YSc2Pd3(110) surface (P4/mmm), slab thickness = 4.7 Å
functional: HSEsol
remark: doubtful: it includes the strain energy of another functional's geometry
surface energy: 1.21 J/m2

AgGaTe2 (P21/c), (010) surface, 12.2 Å film
functional: PBEsol
surface energy: 0.25 J/m2

V5Cr3(110) surface (P4/mmm), slab thickness = 8.2 Å
functional: SevenNet-l3i5 (machine-learned potential)
surface energy: 2.68 J/m2

Pt4Au5(110) surface (I4/mmm), slab thickness = 6.0 Å
functional: HSE06
remark: doubtful: it includes the strain energy of another functional's geometry
surface energy: 1.70 J/m2

TiPt2Zn2 (C2/m), (110) surface, 9.8 Å film
functional: r²SCAN+SOC
remark: doubtful: it includes the strain energy of another functional's geometry
surface energy: 2.07 J/m2

Ti2TaNbC3(11-20) surface (R3m), slab thickness = 4.6 Å
functional: PBEsol
surface energy: 3.52 J/m2

Ti2VSi2(100) surface (P4/mbm), slab thickness = 12.9 Å
functional: r²SCAN
remark: doubtful
surface energy: 2.59 J/m2

BaH2TeO2F4(100) surface (Pmn21), slab thickness = 12.3 Å
functional: r²SCAN+D3(BJ)-ATM
surface energy: 0.30 J/m2

Sc3Ru2Co(010) surface (Cmmm), slab thickness = 6.6 Å
functional: HSE06
remark: doubtful: it includes the strain energy of another functional's geometry
surface energy: 2.30 J/m2

Na4CdAs2(11-20) surface (R-3m), slab thickness = 7.7 Å
functional: PBEsol
surface energy: 0.39 J/m2

AgCu5(110) surface (Amm2), slab thickness = 4.4 Å
functional: EAM (force field)
surface energy: 1.29 J/m2

FeCo5Al6(010) surface (Cmmm), slab thickness = 6.0 Å
functional: r²SCAN
surface energy: 2.39 J/m2

RbHg2InTe4 (I222), (010) surface, 4.4 Å film
functional: rev-vdW-DF2
remark: doubtful: it includes the strain energy of another functional's geometry
surface energy: 0.18 J/m2

Y2CrMoCSi2(010) surface (Cm), slab thickness = 5.6 Å
functional: r²SCAN+rVV10
remark: doubtful: it includes the strain energy of another functional's geometry
surface energy: 2.27 J/m2

SrTe(10-10) surface (P63/mmc), slab thickness = 11.9 Å
functional: PBEsol
surface energy: 0.49 J/m2

LaGa3Al(100) surface (I4mm), slab thickness = 6.7 Å
functional: HSE06
remark: doubtful: it includes the strain energy of another functional's geometry
surface energy: 0.69 J/m2

Cs3K2AuAs2(11-20) surface (R-3m), slab thickness = 11.9 Å
functional: PBEsol
surface energy: 0.30 J/m2

NaBC(11-20) surface (P63/mmc), slab thickness = 4.2 Å
functional: optB88-vdW
remark: doubtful: it includes the strain energy of another functional's geometry
surface energy: 2.01 J/m2

La2NiGa6(111) surface (Fm-3m), slab thickness = 5.1 Å
functional: r²SCAN+rVV10
surface energy: 1.26 J/m2

BaCuSnSb (Cmcm), (100) surface, 11.8 Å film
functional: r²SCAN+rVV10
remark: doubtful: it includes the strain energy of another functional's geometry
surface energy: 0.87 J/m2

CdSnGe2O6(001) surface (C2/c), slab thickness = 5.3 Å
functional: r²SCAN
remark: doubtful: it includes the strain energy of another functional's geometry
surface energy: 0.44 J/m2

MnAuAg(110) surface (I4mm), slab thickness = 11.8 Å
functional: PET-OMat-S (machine-learned potential)
surface energy: 0.92 J/m2

Ta2WGe3Si3(001) surface (C2), slab thickness = 6.6 Å
functional: r²SCAN
surface energy: 2.04 J/m2

TiPd4Ni3Ge4 (P-42m), (001) surface, 12.8 Å film
functional: MACE-MPA-0 (machine-learned potential)
surface energy: 0.88 J/m2

Ge4C(11-20) surface (R-3m), slab thickness = 3.7 Å
functional: PBEsol
surface energy: 0.61 J/m2

HfCoSi3 (Cmmm), (010) surface, 10.2 Å film
functional: HSE06
remark: doubtful: it includes the strain energy of another functional's geometry
surface energy: 2.49 J/m2

Au5Ag2(001) surface (C2/c), slab thickness = 14.9 Å
functional: HSE06
remark: doubtful: it includes the strain energy of another functional's geometry
surface energy: 0.95 J/m2

Cd5S3SeTe(010) surface (Imm2), slab thickness = 4.3 Å
functional: PBEsol
surface energy: 0.30 J/m2

Zr2Ni2Au(100) surface (P4/mbm), slab thickness = 10.4 Å
functional: PBEsol
surface energy: 2.17 J/m2

CrN(101) surface (I4/m), slab thickness = 8.5 Å
functional: SOGGA
remark: doubtful: it includes the strain energy of another functional's geometry
surface energy: 1.77 J/m2

LaNiSiN(100) surface (P4/nmm), slab thickness = 9.5 Å
functional: BEEF-vdW
remark: doubtful: it includes the strain energy of another functional's geometry
surface energy: 1.53 J/m2

Nb2Ni2GeSi(110) surface (Pmc21), slab thickness = 9.8 Å
functional: vdW-DF-cx
remark: doubtful: it includes the strain energy of another functional's geometry
surface energy: 3.02 J/m2